Calculated properties

When an additional atom of silicon in Ta2N (space group P-31m) (having replaced one N by kick-out, that N pushed off its site) is calculated with r²SCAN, the Si Bader charge is -1.07 e, the local magnetic moment on Si is 0 μ_B, the trace of the relaxation volume tensor is 16.7 Å^3, the d_min(Si-Ta) is 2.33 Å and the d_min(Si-N) is 2.69 Å.
We ran r²SCAN on zinc substituted on the Cu sublattice at the symmetric (112)[1-10] tilt grain boundary in θ-CuAl2 (GB solute coverage = 1.21 atoms nm⁻²) (remark: not checked against measurements; may include another fault beside the boundary; a lower structure may exist) and found that its segregation energy from the same sort of site in bulk CuAl2 (negative if bound) at the most stable site is -0.15 eV.
We ran HSE06 on the Y–vacancy complex (Y_{Hf}–Vac_{O}) in ferroelectric orthorhombic HfO2 (lowest-energy structure taken separately for each charge) (remark: not checked against measurements) and found that its V_rel (q = 0) is 4.2 Å^3.
When a surface N atom (bonded to 2 Si, and to C of the adsorbate; 0.4 Å below the adsorbate-free surface's top heavy atom) beside intact adsorbed CO2 on bare β-Si3N4(0001) (coverage 0.67 per nm²) is calculated with r2SCAN+rVV10 (remark: the surface is metastable, as it has a lower form), the shortest N–Si bond is 1.73 Å, the longest N–Si bond length is 1.76 Å and the N–C bond length to the adsorbate is 1.33 Å.
When the second transition state in the aqueous cleavage of the Sn-O bond of Sn(CH3)(OH)2-OSn(OH)2CH3 (a cluster model of a tin-oxo resist) by HF with H3O⁺ (3 further explicit waters, etchant at 1 mol/L, its parts already together, a path on which the metal first binds the new group; at this point: Sn-O breaks and H transfer) is calculated with B3LYP-D4/C-PCM, the length of the Sn–O bond to the leaving group is 2.886 Å and the magnitude of the imaginary wavenumber is 105 1/cm.
When the Al–vacancy complex (Al_{Y}–Vac_{O}) in C-type Y2O3 (charge +1, spin 1/2, on the Y site with 6 O at a mean 2.28 Å, about C1 symmetry, nucleus: Al with 4 O at 1.83 to 1.88 Å, part of the defect, 3.72 Å from the atom with the most spin) is calculated with HSE06, the ²⁷Al CQ is 3.60 MHz, the electric field gradient asymmetry parameter is 0.64, the spin-up minus spin-down electron count in the atom's Voronoi cell is 0.026 electrons, the s-projected spin magnetization within the atom's PAW sphere is -0.001 electrons and the d-orbital spin population in the atom's PAW sphere is 0.001 electrons.
We ran HSE06 on an N dangling bond (backed by three Ga) with added H near the interface of Si3N4 on GaN(1-100) (0.8 Å into the GaN from interface 1) (remark: one site in one model; a lower structure may be missing; not checked against measurements) and found that its ΔE(passivation) with H2 molecules as the source or sink of atoms, for εF at midgap in GaN (negative values exothermic) is -2.50 eV.
We ran LC-ωPBE-D3(BJ)/SMD//B3LYP-D4 on the aqueous cleavage of the Si-Si bond of SiH2-Si on an edge of a ten-atom cage cut from silicon and capped with H, as on a (100) face (a cluster model of silicon) by NH2O⁻ (3 further explicit waters, etchant at 1 mol/L, associative path) (remark: this method missed its lab check) and found that its Gibbs free energy of the reactant complex relative to the separated reactants at 25 °C is 26.8 kJ mol⁻¹, its Gibbs energy of activation Δ‡G for TS1 measured from the isolated reactants (formation of the Si-O bond, 25 °C) is 28.9 kJ mol⁻¹, its ΔG for forming the first intermediate, an adduct, from the separate reactants at 25 °C is 12.5 kJ mol⁻¹, its relative Gibbs energy of TS2 (Si-Si cleavage, 25 °C, separated reactants = 0) is 59.7 kJ mol⁻¹, its Gibbs energy of the 2nd intermediate with respect to the infinitely separated reactants at 25 °C (bond ruptured, new group attached to the centre) is 26.8 kJ mol⁻¹ and its Gibbs free energy of intermediate 3 (bond cleaved, new group on the central atom) relative to the separated reactants at 25 °C is 68.4 kJ mol⁻¹.
When Cd diffusion by exchange with a vacancy in HfN (space group Fm-3m) (occupying the N lattice site, associated with a missing N atom) is calculated with RPBE on r2SCAN geometries (remark: not checked against measurements), the solute–vacancy binding energy (positive = attractive) is 0.25 eV.
When aqueous Si–N cleavage in a silicon nitride cluster model (ring Si(OH)2NH(SiH2NH), site Si(OH)2-NH, etchant HF) (extra explicit H2O: 3, etchant: 1 mol/L, pathway: direct, no adduct) is calculated with r2SCAN-D4/SMD//B3LYP-D4 (remark: this method missed its lab check; the change with temperature is unreliable; ωB97M-V's Si-N barriers are far below those from measured etch rates), the common logarithm of the transition-state theory (TST) rate per bond per second in 1 molar etchant at 80 °C is 8.7.
We ran PBEsol on an isolated Pb adatom on Hf(0001) and found that its shortest adatom–Hf bond length at the saddle point of the hop with the lowest activation energy is 3.00 Å, its elevation above the unadsorbed surface's outermost atom at the activated state of the easiest hop is 2.43 Å and its magnitude of the adatom's Hirshfeld spin moment at the transition state of the lowest-barrier hop is 0.00 μ_B.
When the reaction Ti(N(CH3)2)3Cp(g) + 2 SiH3Cl(g) → TiSi(s) + 3 CH3NCH2(g) + SiCl2(g) + 5/2 C2H4(g) + 2 H2(g) is calculated with ωB97M-V with measured sublimation enthalpies and rev-vdW-DF2's formation energy of the solid (remark: this method missed its lab check), the ΔHr at 298 K is 4.42 eV.
We ran PBEsol ΔSCF on r2SCAN geometries on Mg on Ga's site next to Sn on Ga's site in zinc-blende GaAs (space group F-43m) (charge 0, atom: Mg with 4 As at 2.53 to 2.55 Å, part of the defect) (remark: such values missed their lab check, which had only other elements; one k-point can split like atoms by about 0.3 eV; the frozen core may make Mg's shifts 10 to 20% too large) and found that its Mg 2p core-level binding energy shift relative to substitutional Mg on the Ga site in charge state -1 is 0.26 eV.
We ran RPBE on r2SCAN geometries on Ga migration by the vacancy mechanism in NbC (space group Fm-3m) (on C's site, paired with a vacancy of C) (remark: not checked against measurements; the ideal crystal is unstable in this method; activation energies built on it missed their lab check) and found that its barrier to long-range 3D migration is 2.59 eV and its highest saddle-point energy for solute jumps, relative to the most stable solute–vacancy pair is 2.59 eV.
We ran r²SCAN on an In atom (bonded to 6 O; 2.87 Å from the defect) at an O vacancy holding two H (charge +2; as one H on metal and a hydroxyl; the missing O was bonded to 4 In; nearest metals In at 2.2 Å, In at 2.2 Å, In at 2.5 Å, Zn at 3.0 Å and In at 3.1 Å) in amorphous indium gallium zinc oxide with an atomic ratio of In:Ga:Zn = 2:1:3 (remark: not checked against measurements; a learned potential made the glass; includes a lasting rearrangement of the glass; without the cell's charged background, about 0.2 eV higher per unit of positive charge; with the core hole its sign may differ) and found that its In 1s XPS binding energy shift (initial-state approximation) referenced to the mean of all In sites in the defect-free film is 0.11 eV and its ΔEB(In 1s, initial state) with respect to the same site in the defect-free cell is 0.35 eV.
When P replacing Cd (P_{Cd}) in zinc-blende CdTe is calculated with DD-RSH-CAM, the shortest P–Te separation, defect charge +1 is 2.59 Å, the distance of the P atom from the lattice site, charge +1 is 0.13 Å, the shortest P–Te separation, defect charge 0 is 2.62 Å, the distance of the P atom from the lattice site, charge 0 is 0.74 Å, the shortest P–Te separation, defect charge -1 is 2.59 Å and the distance of the P atom from the lattice site, charge -1 is 1.10 Å.